DFT results

Calculations on a (001) slab of tetragonal Ni2PtBe2 [P4/nmm, No. 129] (non-spin-polarized) with PBE yield a vacuum work function of 5.62 eV.